* SiH3Cl* → SiH2Cl* + H* on the Si-terminated CoSi2(111) surface with 0.7 iPr-DAD/nm² preadsorbed, 1.49 nm² cell, iPr-dad: 1,4-diisopropyl-1,4-diazabutadiene: rev-vdW-DF2 (remark: the saddle is mainly another motion than the bond's breaking; DFT didn't follow the whole path) dTS(Si-H), breaking bond 1.52 Å, abs(ν_imag) at the TS, rigid slab 77 cm-1, net charge on the adsorbate at the saddle point (Bader partitioning) -0.06 e, ΔZPE‡ (forward) -0.04 eV